{"compound": "Tl₂UI₄Br₂", "space_group": "C2/m", "method": "r2SCAN+U", "magnetisation μ_0M [T]": 0.061}
{"compound": "Y2AuN", "space_group": "Cmcm", "method": "DFT-r2SCAN", "magnetisation μ_0M [T]": 0.072, "spin polarization at the Fermi level [%]": -35}
{"compound": "Ag₃F₅", "space_group": "C2/m", "method": "DFT-r2SCAN", "magnetisation μ_0M [T]": 0.098, "spin polarization at the Fermi level [%]": -100}
{"compound": "FeRhPd₂Pt₂", "space_group": "Pmc2₁", "method": "DFT-r2SCAN", "magnetisation μ_0M [T]": 0.66, "spin polarization at the Fermi level [%]": -1}
{"compound": "SrEuZn₂O₂S₂", "space_group": "P3m1", "method": "DFT-r2SCAN", "magnetisation μ_0M [T]": 0.54, "spin polarization at the Fermi level [%]": 86}
{"compound": "La₅ZnGe₃", "space_group": "P6₃/mcm", "method": "DFT-r2SCAN", "magnetisation μ_0M [T]": 0.11, "spin polarization at the Fermi level [%]": 45}
{"compound": "Ba₂MnNpS₆", "space_group": "C2/m", "method": "DFT-r2SCAN", "magnetisation μ_0M [T]": 0.28}
{"compound": "Fe₂CoRuP₂", "space_group": "Pmc2₁", "method": "DFT-r2SCAN", "magnetisation μ_0M [T]": 0.73, "spin polarization at the Fermi level [%]": -39}